Task: estimate the ωB97M-V//ωB97X-D3(BJ) result for gaseous GaCp (name: (cyclopentadienyl)gallium).
Answer: energy of the optimised cation relative to the vertically ionised molecule -0.56 eV

Q: What does ωB97M-V//ωB97X-D3(BJ) give for gaseous Ge(NMe2)2 (name: bis(dimethylamido)germanium)?
A: The energy of the optimised cation relative to the vertically ionised molecule is -0.31 eV.